First-principles data

We ran RPBE//rev-vdW-DF2 on the reaction TiBr4* → TiBr3* + Br* on Al-terminated Al3Ti(110) (remark: no saddle was found on the path) and found that its peak energy of the proposed reaction pathway with respect to the gaseous reactant is -0.80 eV.
We ran rev-vdW-DF2 on ZnCl2* dissociation to ZnCl* + Cl* at the (110) surface of tungsten (remark: this method missed its lab check; no saddle was found on the path; a reactant or product has no intact minimum) and found that its peak energy of the proposed reaction pathway with respect to the gaseous reactant is -2.21 eV.
When ZnBr2* dissociation to ZnBr* + Br* at the (110) surface of molybdenum is calculated with RPBE//rev-vdW-DF2 (remark: no saddle, as the path falls straight to the products; a reactant or product has no intact minimum), the peak energy of the proposed reaction pathway with respect to the gaseous reactant is -1.78 eV.
We ran RPBE//rev-vdW-DF2 on the reaction O3* → O2* + O* on Ru(0001) precovered with 1.9 (Cp) per nm² (1.59 nm² cell) (remark: no saddle, as the path falls straight to the products; a reactant or product has no intact minimum) and found that its peak energy of the proposed reaction pathway with respect to the gaseous reactant is -2.65 eV.
When the reaction IrF6* → IrF5* + F* on Ir(111) precovered with 11.6 Al per nm² (1.03 nm² cell) is calculated with rev-vdW-DF2 (remark: this method missed its lab check on clean surfaces' barriers; the surface itself rearranges; the search may have missed a lower arrangement of the layer; no saddle was found on the path; further bonds break past the saddle), the peak energy of the proposed reaction pathway with respect to the gaseous reactant is -6.87 eV.
We ran RPBE//rev-vdW-DF2 on the reaction AlI3* → AlI2* + I* on Al-terminated θ-CuAl2(001) precovered with 21.9 Cu per nm² (1.46 nm² cell) (remark: the layer has a lower arrangement that the search missed; the surface itself rearranges; the layer rearranges into a lower form than its reference; the layer is metastable; no saddle was found on the path; a reactant or product has no intact minimum; further bonds break past the saddle) and found that its peak energy of the proposed reaction pathway with respect to the gaseous reactant is -0.68 eV.
When RhCl(PF3)2(ads) → Rh(PF3)2(ads) + Cl(ads) on Rh(111) at a Si precoverage of 10.2 nm⁻² (in-plane cell area 1.57 nm²) is calculated with r2SCAN+rVV10//rev-vdW-DF2 (remark: the same calculation in rev-vdW-DF2 missed its lab check on clean surfaces' barriers; no saddle, as the path falls straight to the products; the slab's lower magnetic state isn't used), the peak energy of the proposed reaction pathway with respect to the gaseous reactant is -4.10 eV.
We ran RPBE//rev-vdW-DF2 on the formation of SiHCl2* and an adsorbed hydrogen atom from SiH2Cl2* on silicon-terminated C49-type TiSi2(021) (Miller indices for a < c < b) (remark: no saddle was found on the path) and found that its peak energy of the proposed reaction pathway with respect to the gaseous reactant is 0.39 eV.
We ran RPBE//rev-vdW-DF2 on Al(C2H5)3* → Al(C2H5)2* + C2H5* on Ru-precovered, Al-terminated RuAl(100) (22.3 Ru/nm²) (in-plane cell area 1.07 nm²) (remark: the program warned about an electronic state; the layer is metastable; no saddle, as the path falls straight to the products; a reactant or product has no intact minimum; further bonds break past the saddle) and found that its peak energy of the proposed reaction pathway with respect to the gaseous reactant is -1.91 eV.
We ran r2SCAN+rVV10//rev-vdW-DF2 on Ni(111): SiH3OC(CH3)(CHC(CH3)(O))* -> SiH2OC(CH3)(CHC(CH3)(O))* + H* (remark: the same calculation in rev-vdW-DF2 missed its lab check; it probably has a faster way to split; no saddle was found on the path; further bonds break past the saddle) and found that its peak energy of the proposed reaction pathway with respect to the gaseous reactant is -0.98 eV.